Calculated properties

compound	symmetry	system	theory	remark	result
acac* + H2O2* → Hacac* + OOH* on Ir(111)	-	Hacac: acetylacetone (enol), acac: acetylacetonate	optB88-vdW//rev-vdW-DF2	the same calculation in rev-vdW-DF2 missed its lab check; a lower minimum lies just before the saddle; the top lies below the separated reactants or products	activation barrier from the separately adsorbed reactants -0.10 eV
OH-terminated α-cristobalite SiO2(101) with 4.9 single Si-OH groups per nm²	-	band of the symmetric Ru-C stretch of CH bonded to two C and Ru (one mode per cell) at the reacting site after the step O-H* + Ru(EtCp)(dmpd) → O-Ru(EtCp)* + Hdmpd (dmpd = 2,4-dimethylpentadienyl), 1.6 nm² cell	rev-vdW-DF2	not checked against measurements; the product may have lower forms; less sure, as it couples to atoms that were held	infrared intensity (per cell, field normal to the surface) 1.4 km/mol
gas-phase reaction Sn(NMe2)3 → Sn(NMe2)2 + NMe2	-	-	PBE0-D3(BJ)	-	Sn-N distance to the leaving ligand in the reactant 2.069 Å; total Wiberg-Mayer bond order to the leaving ligand 0.83; relaxed force constant of the bond that breaks 189 N/m; Bader charge on the leaving ligand in the reactant -0.47 e; electronic dissociation energy to unrelaxed fragments 128 kJ/mol
4H-silicon carbide	-	nearest-neighbor V_{Si}–O_{C} pair, 4H polytype, charge -1, spin 1/2, on the hexagonal site of C and the quasi-cubic site of Si, about C1 symmetry, nucleus: Si with 4 C at 1.83 to 1.91 Å, 1.83 Å from the atom with the most spin	hybrid DFT (HSE06)	-	net spin on the atom (in its Voronoi cell) 0.004 electrons; net s spin on the atom (in its PAW sphere) -0.004 electrons; net p spin on the atom (in its PAW sphere) -0.009 electrons; net d spin on the atom (in its PAW sphere) 0.009 electrons
reaction SiH2Cl2(g) + Si2H6(g) → SiH3SiHCl2(g) + SiH4(g)	-	-	transition-state theory with Eckart tunneling on PBE0-D3(BJ)//ωB97X-D3(BJ)	not checked against measurements	log10 of the rate constant in cm³ molecule⁻¹ s⁻¹ (100 °C, high-pressure limit) -46.5; log10 of the rate constant in cm³ molecule⁻¹ s⁻¹ (200 °C, high-pressure limit) -39.7; log10 of the rate constant in cm³ molecule⁻¹ s⁻¹ (300 °C, high-pressure limit) -35.3; log10 of the rate constant in cm³ molecule⁻¹ s⁻¹ (400 °C, high-pressure limit) -32.2
initially bare Si0.5Ge0.5(100), with buckled dimers (p(2×2)), after adsorbing 3.3 Br per nm²	-	reaction HBr(g) → Br(surface) + 1/2 H2(g), 1.23 nm² cell	HSE06//r2SCAN+rVV10	r2SCAN+rVV10 missed its lab check on metals; one random arrangement of the alloy	mean reaction energy (from zero up to this coverage) -1.52 eV
non-crystalline ZrO2	-	one Ar atom, at one cell's lowest site, centred 1.65 Å from the nearest atom of the undisturbed glass, closest contact Ar to O 2.69 Å, at rest	r2SCAN+rVV10	a learned potential made the glass; bonds of the glass change	Bader charge of Ar -0.04 e; largest displacement of an atom of the glass 1.46 Å; strain energy of the glass 1.11 eV; strain energy that stays once the gas is removed 0.16 eV
silicon (Si)	Fd-3m	ordered alloy with C substituting for 1 of 8 Si atoms, neutral Si7C cell of symmetry P-43m, in tension along [111], other stresses relaxed	HSE06 on r2SCAN geometries	on a coarse k-mesh that may miss the band edges	band gap (from the highest filled to the lowest empty level, so zero if the guest adds carriers, at r2SCAN's highest stress) 0.00 eV